DFT results

Within r²SCAN+rVV10, a surface N atom (bonded to H and Si, and to Hf of the adsorbate; 0.4 Å below the adsorbate-free surface's top heavy atom) beside the adsorbed product of the step N-H* + HfCl4 → N-HfCl3* + HCl on α-cristobalite SiO2(101) slab carrying 4.9 NH2 per nm² of surface (coverage 0.61 per nm²) (remark: one of several forms of this termination; the surface is metastable, as it has a lower form; the product may have lower forms) is found to have a N–H bond length of 1.02 Å, a N–Si bond length of 1.70 Å and a r(N_surf–Hf_ads) of 2.06 Å.
A surface N atom (bonded to H and Si, and to Si of the adsorbate; donating an H bond to N; level with the adsorbate-free surface's top heavy atom) beside the adsorbed product of the step N-H* + SiH2(NEt2)2 → N-SiH2(NEt2)* + HNEt2 on (0001) face of beta-Si3N4 bearing 6.0 NH2 and 6.0 NH species per square nanometre (coverage 0.67 per nm²) was studied in r²SCAN+rVV10 (remark: the product may have lower forms), where its N–H bond length equals 1.02 Å, its N–Si bond length equals 1.73 Å, its r(N_surf–Si_ads) equals 1.70 Å and its H···A contact length of the donated hydrogen bond (A = N) equals 2.03 Å.
Within r²SCAN+rVV10, a surface N atom (bonded to H and 3 Al; 0.1 Å above the adsorbate-free surface's top heavy atom) beside reacted acetylacetone (enol) (split into C5H7O2 (on Al and N) and H (on N)) on bare AlN(10-10) (coverage 1.08 per nm²) (remark: other products may be lower) is found to have a N–H bond length of 1.02 Å and a N–Al bond length of 1.91 Å.
Within r²SCAN+rVV10, an N atom (in C8H25N4Sn; bonded to H, 2 C and Sn; donating an H bond to O) of reacted Sn(NMe2)4 (turned into C8H25N4Sn (with H from the slab, on Hf and O)) on hydroxyl-covered monoclinic HfO2(-111) with OH densities of 2.3 nm⁻² (terminal) and 2.3 nm⁻² (bridging) (coverage 0.76 per nm²) (remark: other products may be lower) is found to have a N–H bond length of 1.04 Å, a length of the shortest nitrogen–carbon bond of 1.47 Å, a max. N-C bond distance of 1.48 Å, a N–Sn bond length of 2.47 Å, a H···A contact length of the donated hydrogen bond (A = O) of 1.76 Å and a vertical position with respect to the top non-H surface atom prior to adsorption of 1.5 Å.
Interstitial H next to interstitial N in diamond cubic Si in Fd-3m (charge 0, C1 symmetry) was studied in r²SCAN (remark: the structure may be metastable in r2SCAN), where its N–H bond length at the defect (64-site supercell, single k-point) equals 1.015 Å and its net μ_spin equals 0 μB.